[DFT-r2SCAN] near-interface O vacancy with 2 N substituted for 2 O beside it, for amorphous HfO2 on amorphous In2O3, a-HfO2 side of interface 1, d = 0.0 Å (remark: one site in one model; a metastable level in HSE06; involves a charge at which two N have bonded as N2 or its anion; the defect moves or rebonds away from this site; includes a wider rearrangement of the stack; an unsure charge correction; the same calculation in HSE06 missed its lab check): Fermi level above the amorphous In2O3 VBM at which charge states +4 and +3 have equal formation energy = 0.97 eV